Computed values

- overlayer of NH₂ on Si-terminated NbSi₂(101̄2), in-plane cell area 1.53 nm²: rev-vdW-DF2 (remark: not checked against measurements; the surface itself rearranges; may be far too high, as forms that rebuild the surface were set aside) mean formation energy per adsorbate (15.6 per nm², against NH3(g) and H2(g)) -0.17 eV
- the reaction AlH2(acac)* → AlH2* + acac* on Ru(0001), acac: acetylacetonate: harmonic transition-state theory on rev-vdW-DF2 (remark: this method missed its lab check on barriers) log10 of the forward rate constant in s⁻¹ (200 °C) -5.0, log10 of the forward rate constant in s⁻¹ (300 °C) -2.0, log10 of the forward rate constant in s⁻¹ (400 °C) 0.1, log10 of the backward rate constant in s⁻¹ (300 °C, per site at unit coverages) 7.7, log10 of the reaction probability per collision from the gas (300 °C) 0.0
- gas-phase dissociation SnCl3(SMe) → SnCl2(SMe) + Cl: B2GP-PLYP-D3(BJ)//ωB97X-D3(BJ) (remark: not checked against measurements) bond dissociation energy at 0 K 3.51 eV
- interstitial O in a stack of amorphous ZrO2 between TiN(001) electrodes, 3.2 Å inside the electrode from interface 1, 8.6×10¹³ per cm²: HSE06 (remark: one site in one model; the oxide holds a little charge at the Fermi level; only its sign was checked against measurements) shift of the electron barrier (positive if the effective work function rises) -0.07 eV
- α-Al₂O₃ (R3̄c, no. 167), substitutional S on the O site, neutral defects, 1 × 10²⁰ cm⁻³, directionally averaged: r2SCAN + T-matrix and Boltzmann transport (remark: this method missed its lab check) reduction of the lattice thermal conductivity at 300 K 15 %, added thermal resistivity at 300 K 4.5 m K/kW
- aluminum adatom on a free-standing trigonal-prismatic (2H) WS₂ monolayer: rev-vdW-DF2 (remark: depends on the cell's size; not checked against measurements) binding energy of the free neutral atom to the sheet (positive if bound) 1.22 eV
- an O vacancy near the interface of Al2O3 on GaN(0001), 1.1 Å into the amorphous Al2O3 from interface 1, the Ga face, (0001), of GaN against Al2O3, at a site bonded to 2 Al + 1 Ga: HSE06 (remark: one site in one model; shallow levels aren't counted; includes a wider rearrangement of the stack; a lower structure may be missing) stable charge with the Fermi level at the VBM of GaN 2 e, stable charge with the Fermi level at the CBM of GaN 0.00 e
- perovskite BaTiO3 with 1 Ca for Ti and 1 O vacancy in 8 formula units, lowest arrangement found, stress-free, space group Pm, pseudocubic axes a ≤ b ≤ c: LDA (remark: not checked against measurements; a lower form of the perovskite cell exists; functionals give different space groups; includes local shifts around the defects) mean polar displacement of Ti along a 0.000 Å, mean polar displacement of Ti along b 0.047 Å, mean polar displacement of Ti along c 0.057 Å
- amorphous Ga₂O₃ (a-Ga₂O₃), O atom (neighbours Ga at 1.81 Å (which has 4 O), Ga at 1.81 Å (4 O); 2.89 Å from the defect) at an O vacancy (charge 0; the missing O was bonded to 3 Ga; nearest metals Ga at 1.4 Å, Ga at 1.5 Å, Ga at 2.3 Å, Ga at 3.2 Å and Ga at 3.6 Å): LAK with a full core hole on r2SCAN geometries (remark: such values missed their lab check; a learned potential made the glass) shift of the onset of the O K-edge absorption (relative to the same atom without the defect) -0.99 eV, shift of the centroid of the O K-edge absorption (relative to the same atom without the defect) -0.48 eV
- SiCl₂I(a) → SiCl₂(a) + I(a) on the Si-terminated (110) face of Mo₃Si: optB88-vdW//rev-vdW-DF2 (remark: not checked against measurements) reaction energy (each species adsorbed separately) 0.01 eV
- amorphous InZnO_x (In/Zn = 1/2), O atom (bonded to 1 In and 3 Zn; 2.91 Å from the defect) at an O vacancy holding one H (charge +1; as H on metal; the missing O was bonded to 4 In; nearest metals In at 1.9 Å, In at 2.2 Å, In at 2.5 Å, Zn at 2.9 Å and In at 2.9 Å): r2SCAN (remark: such values missed their lab check; a learned potential made the glass) quadrupole coupling C_Q of ¹⁷O -2.21 MHz, field-gradient asymmetry η 0.65
- GeSi3 (P-4m2), interstitial As, an ordered alloy, with the pure elements as reservoirs: rev-vdW-DF2 with HSE06 band edges (remark: a lower state may be missing; not checked against measurements) formation energy with Fermi level in mid gap 3.54 eV, most stable charge with Fermi level in mid gap 1 e
- surface reaction CNH(ads) → NH(ads) + C(ads) on the Si/Ti-terminated (131) face of C54-TiSi₂ (lattice parameters a < b < c): rev-vdW-DF2 (remark: this method missed its lab check) activation barrier from the adsorbed reactant 1.24 eV
- O(2×1)/Mo(110) with threefold-hollow adsorption at θ_O = 0.5, O atom (bonded to C, and to 2 Mo of the surface; O-C 1.19 Å, O-surface Mo 2.40 to 2.56 Å) of intact adsorbed Mo(CO)6, areal coverage of 0.89 per square nanometer: r2SCAN+rVV10 (remark: at best metastable, as a reacted form is lower) height above the adsorbate-free surface's top heavy atom 1.0 Å
- cubic In₂O₃, Mg interstitial, in the lowest-energy configuration along its migration path: r2SCAN (remark: not checked against measurements) relaxation volume (charge +2, Fermi level at the valence band top) 7.5 Å³, relaxation volume (charge +2, Fermi level at the conduction band bottom) 18.3 Å³
- Mg-Ta codoped zincblende GaN with 33.3% and 16.7% of the cations replaced, respectively, fully relaxed, single Ga₂₄Mg₁₆Ta₈N₄₈ SQS: PBEsol (remark: not checked against measurements) lattice constant a 4.626 Å
- adsorbed SiCl₄ on a bare monoclinic ZrO₂ (1̄11) surface, adsorbed as the whole molecule, 0.75 per square nanometre: ωB97M-V//r2SCAN+rVV10 (remark: not checked against measurements; at best metastable, as a reacted form is lower in r2SCAN+rVV10) adsorption energy (negative if bound) -1.87 eV
- interstitial H in non-crystalline In-Ga oxide of metal ratio In:Ga = 1:5, number of atoms: 180, sample index: 8: DD-PBE0 (remark: a learned potential made the glass; the activation energy is too high, to judge by measurements) long-range migration barrier from the deepest site (charge +1) 1.30 eV
- O(ads) as an atomic adsorbate on Al-terminated Al₃Ta(110): rev-vdW-DF2 net Bader charge on the adsorbate -1.63 e, work function change on adsorption (one adsorbate per 1.4 nm²) 0.02 eV, highest harmonic wavenumber of the adsorbate 598 cm-1
- m-HfO₂, interstitial Hf, charge +1, spin 1/2, about C1 symmetry, nucleus: Hf with 7 O at 2.11 to 2.47 Å and 2 Hf at 2.56 to 2.72 Å, part of the defect and with the most spin: DD-PBE0 on HSE06 geometries (remark: hardly checked against measurements for such a metal; the orbital term is left out, and may be large; the isotropic part lacks core polarization) isotropic ¹⁷⁷Hf hyperfine coupling a 162 MHz, axial ¹⁷⁷Hf hyperfine coupling b (A∥ = a + 2b) 16.3 MHz
- wurtzite GaN (P6₃mc, no. 186), Au interstitial: DD-RSH-CAM distance from the Au atom to its nearest neighbour, N (charge +1) 1.95 Å
- Si-for-Al substitution at the Σ7 [1̄11] (321) symmetrical tilt GB of NiAl (CsCl prototype), boundary loaded with 1.09 solute atoms per nm²: PBEsol + Landauer transport (remark: the same calculation in r2SCAN missed its lab check on pure metals' clean boundaries; may not be converged) specific resistance added to the clean boundary's 0.029 fΩ m², specific resistance 0.738 fΩ m², mean electron reflection probability 43.6 %, Landauer conductance per area 0.5907 ×10¹⁵ S/m²
- ZnTe (F4̄3m, no. 216), intrinsic stacking fault (ISF) on (111): r2SCAN with an RPA correction fault energy 17.2 mJ/m²
- interstitial C near the interface of SiO₂ on the polar faces of 4H-SiC, 4.5 Å from the C-face 4H-SiC (0001̄) interface (interface 2) into the amorphous SiO₂, (1 O + 1 Si) bonded at q = +2, (1 O + 2 Si) bonded at q = -2: r2SCAN (remark: one site in one model; shallow levels aren't counted; includes a wider rearrangement of the stack) stable charge with the Fermi level at the VBM of 4H-SiC 1 e, stable charge with the Fermi level at the CBM of 4H-SiC -1 e